Calculated properties

1. Th2Au [I4/mcm, #140]: DFT-LDA electronic DOS in a window of about ±0.2 eV centered on the Fermi energy 1.296 states/eV per atom
2. famatinite-type Cu3AsSe4, (001) plane strained biaxially by +2%: PBE+D3 electronic DOS in a window of about ±0.2 eV centered on the Fermi energy 0.323 states/eV per atom